| Formula | Space group | System | Method | Mean NN distance [angstrom] | Distance from germanium to the closest atom in its first coordination shell [angstrom] | d_max from Ge to its first coordination shell [angstrom] |
|---|---|---|---|---|---|---|
| Pd2GeSi | P4mm | +2.25% [110]/[001] shear strain | r²SCAN | 2.496 | 2.487 | 2.610 |